DFT results

YTaO4 [Imm2] by HSE06 (remark: doubtful: it includes the strain energy of another functional's geometry) => energy relative to the Pmn21 ordering -0.001 meV/atom